## (0 0 1) orthorhombic Cu₇Ag surface (Pmmm, orthorhombic)
DFT (r2SCAN) results
remark: on the Cu side of (001), next to Cu
activation barrier E_a for H₂O(ads) dissociation calculated with the r2SCAN functional: 0.81 eV
energy barrier for dissociating gaseous H₂O on the surface (r²SCAN): 0.31 eV
r2SCAN energy of H₂O fragments coadsorbed on neighboring sites: -0.75 eV
r2SCAN TS energy for H₂O dissociation relative to the gas-phase molecule and clean surface: 0.307 eV